With r2SCAN+rVV10, we obtain for a Zr atom (bonded to 3 N and 5 C, and to Si and Ni of the surface) of intact adsorbed ZrCp(NMe2)3 on pristine (010) facet of Pnma NiSi (smallest lattice constant b) (coverage 0.44 per nm²) (remark: the thin slab distorts; the surface is metastable, as it has a lower form; partly dissociated, with a bond stretched by over 18%) a shortest Zr–N bond length of 2.08 Å, a largest bond length d(Zr–N) of 2.62 Å, a shortest Zr–C bond length of 2.52 Å, a largest bond length d(Zr–C) of 2.62 Å, an adsorbate–substrate bond distance d(Zr–Si) of 3.05 Å and an adsorbate–substrate bond distance d(Zr–Ni) of 3.22 Å.